Calculated properties

| Formula | System | Method | Remark | Log10 of the rate constant of molecular desorption in s⁻¹ (150 °C) |
|---|---|---|---|---|
| amorphous Al₂O₃ with 7.2 OH/nm² | tricarbonyl(trimethylenemethane)ruthenium adsorbed on a full inhibitor layer of aniline (bound by aniline + OH* → C6H6N* + H2O; 4.5 per nm²), less one molecule per cell,, simulation cell cross-section 1.11 nm² | transition-state theory on r2SCAN+rVV10 | not checked against measurements; one patch of a glass that a learned potential made; the slab has a lower form; with estimated vibrations | 12.6 |